We ran transition-state theory on r2SCAN+rVV10 on the etch step (*O)SiF3 + HF(g) + NH3(g) → *OH + NH3(g) + SiF4(g) (HF breaking the last Si-O back bond, with NH3 as the proton's relay; once the site has reacted with 2 HF) on α-cristobalite SiO2(101) with 4.9 single Si-OH groups per nm² (lateral cell area of 1.63 nm²) (remark: this method missed its lab check on barriers; a higher saddle may lie on the way; a lower path may exist; the products lie above the transition state) and found that its log10 k (k in s⁻¹) at 25 °C, starting from the adsorbed state is -1.7, its log10 k (k in s⁻¹) at 250 °C, starting from the adsorbed state is 4.7 and its log10 k (k in s⁻¹) at 600 °C, starting from the adsorbed state is 8.1.

We ran transition-state theory on rev-vdW-DF2//r2SCAN+rVV10 on the reaction N-H* + N-Sn(NMe2)3* → (N)2Sn(NMe2)2* + HNMe2 (later ligand exchange; following N-H* + Sn(NMe2)4 → N-Sn(NMe2)3* + HNMe2; the grafted Sn is bonded to one NH of the surface) on (0001)-oriented beta-Si3N4 with surface concentrations of 6.0 NH2/nm2 and 6.0 NH/nm2 (periodic cell with a 1.50 nm² cross section) (remark: r2SCAN+rVV10 missed its lab check on barriers; may be largely strain) and found that its log₁₀ k at 100 °C (barrier crossing, k in s⁻¹) is -0.9, its log₁₀ k at 200 °C (barrier crossing, k in s⁻¹) is 1.9, its log₁₀ k at 300 °C (barrier crossing, k in s⁻¹) is 3.8 and its log₁₀ k at 400 °C (barrier crossing, k in s⁻¹) is 5.1.